DFT results

* NbWO<sub>3</sub>Cl<sub>4</sub> (space group Cm, No. 8): r2SCAN+rVV10 spin polarisation of the current, negative for the minority spin 100 %, root-mean-square Fermi velocity 1.28 10⁵ m/s, lowest plasma frequency of any direction 0.34 eV, resistivity times mean free path 188.0 10⁻¹⁶ Ω m², resistivity times mean free path, along the best axis 132.5 10⁻¹⁶ Ω m², resistivity times mean free path, along the worst axis 280.8 10⁻¹⁶ Ω m²
* NaHf<sub>2</sub>S<sub>4</sub> (space group P2/m, No. 10): r2SCAN+rVV10 spin polarisation of the current, negative for the minority spin 0.0 %, root-mean-square Fermi velocity 5.36 10⁵ m/s, lowest plasma frequency of any direction 1.03 eV, resistivity times mean free path 25.3 10⁻¹⁶ Ω m², resistivity times mean free path, along the best axis 16.5 10⁻¹⁶ Ω m², resistivity times mean free path, along the worst axis 227.2 10⁻¹⁶ Ω m²
* Lu<sub>2</sub>Ni<sub>2</sub>Bi (space group Cmmm, No. 65): DFT-r2SCAN spin polarisation of the current, negative for the minority spin 0.0 %, lowest plasma frequency of any direction 3.13 eV, highest plasma frequency of any direction 6.11 eV, resistivity times mean free path 15.7 10⁻¹⁶ Ω m², resistivity times mean free path, along the best axis 10.3 10⁻¹⁶ Ω m², resistivity times mean free path, along the worst axis 25.0 10⁻¹⁶ Ω m²
* Th<sub>4</sub>Si<sub>3</sub>Te<sub>2</sub> (space group P-3m1, No. 164): DFT-r2SCAN spin polarisation of the current, negative for the minority spin 0.0 %, lowest plasma frequency of any direction 0.63 eV, highest plasma frequency of any direction 4.36 eV, resistivity times mean free path 23.3 10⁻¹⁶ Ω m², resistivity times mean free path, along the best axis 15.8 10⁻¹⁶ Ω m², resistivity times mean free path, along the worst axis 525.5 10⁻¹⁶ Ω m²